Q: What does GGA-PBEsol give for monoclinic WMoZrO₈ in Cm, monoclinic (remark: doubtful: the cell and its end members may not have kept one structure)?
A: The enthalpy of mixing ΔH_mix from the C2/m end members ZrMo₂O₈ and ZrW₂O₈ is 2.084 meV/atom.